Simulation summary

1. monoclinic HfO2 in P21/c, Ca on Hf's site next to interstitial Cu, charge 0, spin 1/2, about C1 symmetry, nucleus: O with 1 Cu at 1.90 Å, 2 Hf at 2.06 to 2.14 Å and 1 Ca at 2.33 Å, 1.9 Å from the atom with the most spin: PBEsol on HSE06 geometries isotropic ¹⁷O hyperfine constant A$_{iso}$ -38.0 MHz, uniaxial hyperfine constant b of the oxygen-17 nucleus (A∥ = a + 2b) -17.2 MHz, quadrupolar coupling constant χ of oxygen-17 -4.09 MHz, atomic spin population (Voronoi partitioning) 0.105 electrons